First-principles data

Q: What does RPBE give for Zr_Al–V_Al defect complex in Al$_{3}$Zr (Pm$\bar{3}$m, No. 221) (remark: the same calculation in r2SCAN missed its lab check on diffusion in compounds)?
A: The effective formation energy (stoichiometric crystal at 300 °C) is 1.37 eV.